Compound, Symmetry, Case, Method, Volume [Å³ per atom]
Cu2ZnGeTe4, No. 82, -0.5% isotropic strain within the (001) plane, MACE-MPA-0 (machine-learned potential), 28.2